First-principles data

PtRuSb2Zr2 (space group No. 160); r2SCAN; magnetic moment per atom: 0.00 μB/atom
C5GdTa4 (space group No. 166); r2SCAN; ΔEf: -0.63 eV atom⁻¹
Li7Y3Ag2P6 (space group P31m); r2SCAN+rVV10; energy relative to competing phases: 19 meV/atom
Li3O4Tc (space group No. 121); r2SCAN; highest magnetic moment on any atom: 0.93 μB; Js: 0.26 T; energy of the lowest non-ferromagnetic order relative to the ferromagnetic state: 2 meV per magnetic atom
As3Fe2Mn (space group No. 193); PBE; ΔEf: -0.14 eV atom⁻¹
CuMnGaS3 (space group Cm); r2SCAN; magnetic moment per atom: 0.00 μB/atom
Cl3RbV (space group No. 194); PBE; theoretical density: 3.02 g/cm^3; energy relative to competing phases: -48 meV/atom; cohesive energy: 3.68 eV atom⁻¹
Cs2MgPb (space group No. 63); r2SCAN; theoretical density: 4.21 g/cm^3; cohesive energy: 1.72 eV atom⁻¹
caesium tetrabromocadmate (Cs2CdBr4) (space group No. 227); PBE; magnetic moment per atom: 0.00 μB/atom
BLiNi (space group No. 70); PBE; ΔEf: -0.23 eV atom⁻¹
Cr3Fe2K2O9 (space group No. 164), element: K; r2SCAN+U; mean binding energy of potassium in the interstices: 1.86 eV atom⁻¹; average potassium insertion voltage: 1.86 V; volume expansion upon K insertion: 0.1 %; energy above competing phases after full K insertion: 16 meV/atom; magnitude of the volume change per added K atom: 0.1 Å3
Cl4O3U2 (space group No. 12); r2SCAN+rVV10; B0: 38 GPa
Ba2PaN2 (space group P-3m1); vdW-DF-cx; mean atomic volume: 23.8 Å3/atom
BaB2O3F2 (space group P21); r2SCAN; theoretical density: 4.65 g/cm^3; energy relative to competing phases: -19 meV/atom; cohesive energy: 6.29 eV atom⁻¹
zinc aluminum sulfide (ZnAl2S4) (space group No. 82); HSE06; theoretical energy band gap: 4.29 eV; vs lab value: ZnAl2S4 (spinel, Fd-3m): band gap = 3.42 eV
F6KRbSi (space group No. 129); DD-r2SCANH with spin-orbit coupling; theoretical energy band gap: 14.12 eV
lanthanum manganese oxide (LaMnO3) (space group No. 14), transition: Curie; r2SCAN+U linear response; mean-field Curie temperature from linear-response theory: 734 K; linear-response Curie–Weiss temperature ΘCW: 733 K; magnon band width W_mag (linear-response method): 183 meV; magnon stiffness (linear response): 257 meV Å²; vs lab value: LaMnO3 (Pnma): Curie-Weiss temperature = 40 K
EuAuCl (space group Pnma); PBE; mean atomic volume: 26.2 Å3/atom
NiPd2Ti (space group No. 63), no spin; r2SCAN; modulus of rigidity (G): 67 GPa; Young's modulus (Y): 182 GPa
In4Pt5U2 (space group No. 164); r2SCAN; mean atomic volume: 21.3 Å3/atom
Ba2CuGaMn2P4 (space group No. 115); r2SCAN; mean atomic volume: 20.9 Å3/atom
antifluorite dipotassium hexabromoosmate; PBE; magnetic moment per atom: 0.22 μB/atom
F6MoNi (space group No. 148), element: Li; r2SCAN+U; average voltage V_ave on Li uptake: 3.71 V; Li intercalation capacity: 97 mAh/g
GePt3 (space group No. 140); r2SCAN; theoretical density: 17.88 g/cm^3; energy relative to competing phases: 13 meV/atom; cohesive energy: 5.54 eV atom⁻¹; DOS at EF: 0.17 per eV per atom